DFT results

Ni4Mg18Li17 in I4/mmm was studied in PBEsol, where its shear modulus equals 16 GPa and its elastic modulus equals 39 GPa. NiPdTe3 in P63mc was studied in r2SCAN+rVV10, where its B0 equals 66 GPa. V3O4 in I41md was studied in r2SCAN+U, where its maximum local magnetic moment equals 1.81 Bohr magnetons, its volume magnetization μ0M equals 0.00 T and its ferromagnetic stabilization energy relative to the lowest competing magnetic order equals -68 meV per magnetic atom. Within r2SCAN+rVV10, AlNa3Te3 in Pnma is found to have a formation enthalpy of -0.96 eV atom⁻¹.